formula; method; remark; distance to the closest Cu atom at the transition state for the easiest surface hop [angstrom]; h_TS of the easiest hop (zero at the clean surface's outermost atom) [angstrom]; net Bader charge at the saddle point of the lowest-energy hopping path [e]; absolute Hirshfeld spin moment of the adatom at the saddle point of the easiest hop [Bohr magnetons]
one Cu adatom on Cu(100) with substitutional Al at x = 0.25 in the first atomic layer; r2SCAN+rVV10; the added element's arrangement is assumed; 2.28; 1.82; -0.35; 0.00